Compound & Space group & Theory & Remark & Elastic constant C$_{33}$ [GPa] & Elastic constant C$_{44}$ [GPa] & ν$_{VRH}$ \\
\hline
Na$_{2}$Be$_{3}$S$_{4}$ & P$\bar{6}$m2 & DFT (PBE) & doubtful & 40.95 & 7.90 & 0.273 \\